Calculated properties

Task: estimate the r2SCAN result for triclinic ZnZrTa$_{2}$O$_{8}$ [P$\bar{1}$].
Answer: B$_{0}$ 202 GPa

Q: What does r2SCAN give for triclinic Ca$_{4}$Cu$_{3}$NiV$_{4}$O$_{16}$(OH)$_{4}$ [P$\bar{1}$]?
A: The B$_{0}$ is 93 GPa.

Task: estimate the r2SCAN result for Sc4O3 [Pm-3m].
Answer: B$_{0}$ 157 GPa

Task: estimate the r2SCAN+rVV10 result for cubic Lu$_{3}$HfTe$_{4}$ [Pm$\bar{3}$m].
Answer: B$_{0}$ 75 GPa

Task: estimate the r2SCAN+rVV10 result for tetragonal Rb$_{16}$PdGe$_{7}$Cl$_{46}$ [I4/mmm].
Answer: B$_{0}$ 18 GPa

Task: estimate the r2SCAN result for hexagonal Ca$_{3}$SbBO$_{3}$ [P6$_{3}$/mmc].
Answer: B$_{0}$ 67 GPa

Q: What does r2SCAN+D3 give for orthorhombic (NO)(BF$_{4}$) [P2$_{1}$2$_{1}$2$_{1}$]?
A: The B$_{0}$ is 26 GPa.

Task: estimate the r2SCAN result for monoclinic Y$_{2}$Co$_{3}$Al$_{9}$ [C2/c].
Answer: B$_{0}$ 120 GPa

Q: What does r2SCAN give for orthorhombic SmRhS$_{3}$ [Pnma]?
A: The B$_{0}$ is 103 GPa.

Q: What does r2SCAN give for cubic K$_{2}$RuSnH$_{6}$ [Fm$\bar{3}$m]?
A: The B$_{0}$ is 49 GPa.

Q: What does r2SCAN give for monoclinic Fe$_{2}$CoAs$_{2}$P$_{4}$ [P2$_{1}$/c]?
A: The B$_{0}$ is 170 GPa.

Task: estimate the r2SCAN+U result for monoclinic Cu$_{2}$V$_{2}$O$_{7}$ [P2$_{1}$/c].
Answer: B$_{0}$ 56 GPa
As measured, Cu2V2O7 (phase not stated) has a bulk modulus of 64 GPa.

Task: estimate the r2SCAN+rVV10 result for orthorhombic MgAl$_{3}$SiP$_{5}$ [C222$_{1}$].
Answer: B$_{0}$ 88 GPa

Q: What does r2SCAN give for cubic Ni$_{3}$Ga$_{3}$Si$_{4}$ [Im$\bar{3}$m]?
A: The B$_{0}$ is 143 GPa.

Q: What does r2SCAN give for trigonal Li$_{3}$Pd$_{2}$CuH$_{9}$ [P$\bar{3}$m1]?
A: The B$_{0}$ is 87 GPa.

Task: estimate the r2SCAN+U result for monoclinic CsV$_{3}$O$_{8}$ [P2$_{1}$/m].
Answer: B$_{0}$ 32 GPa

Task: estimate the r2SCAN+U result for monoclinic CaCo$_{3}$O(PO$_{4}$)$_{3}$ [P2$_{1}$/m].
Answer: B$_{0}$ 103 GPa

Q: What does r2SCAN give for rhombohedral Mo$_{2}$TcC [R$\bar{3}$m]?
A: The B$_{0}$ is 292 GPa.

Q: What does r2SCAN give for IrSn4 [P3121]?
A: The B$_{0}$ is 90 GPa.

Q: What does r2SCAN give for orthorhombic Be$_{2}$PN$_{3}$ [Pnma]?
A: The B$_{0}$ is 223 GPa.

Task: estimate the r2SCAN+U result for orthorhombic TlBiCu$_{4}$W$_{2}$O$_{12}$ [P2$_{1}$2$_{1}$2$_{1}$].
Answer: B$_{0}$ 50 GPa

Task: estimate the r2SCAN result for orthorhombic HfTi$_{3}$N$_{5}$ [Cmcm].
Answer: B$_{0}$ 268 GPa

Q: What does r2SCAN give for monoclinic Sr$_{5}$Ca$_{4}$MgTe$_{10}$ [P2/m]?
A: The B$_{0}$ is 36 GPa.

Task: estimate the r2SCAN result for W5Ir2B14 [P21/m].
Answer: B$_{0}$ 321 GPa